First-principles data

formula	case	method	remark	result
O vacancy near the amorphous SiO₂/amorphous InGaZnO₄ interface	2.2 Å into the a-InGaZnO₄ from interface 2	TASK	one site in one model; the glass itself may hold the carrier; includes a wider rearrangement of the stack; an unsure charge correction; a lower structure may be missing; the same calculation in HSE06 missed its lab check	transition level above valence band of amorphous InGaZnO4 (+2/0) 1.91 eV
interstitial N near the interface of amorphous Al2O3 on amorphous InGaZnO4	1.1 Å into the amorphous InGaZnO4 from interface 1, bonded to 1 Ga + 2 O at charge +3, bonded to 1 Al + 1 Ga + 1 O + 1 Zn at charge -1	HSE06	one site in one model; the glass itself may hold the carrier; a lower electronic state wasn't relaxed; not converged with the cell's size; this method missed its lab check	transition level above valence band of amorphous InGaZnO4 (+3/+1) 2.02 eV; transition level below conduction band of amorphous InGaZnO4 (+3/+1) 0.60 eV; transition level above valence band of amorphous Al2O3 (+3/+1) 1.62 eV; transition level below conduction band of amorphous Al2O3 (+3/+1) 3.81 eV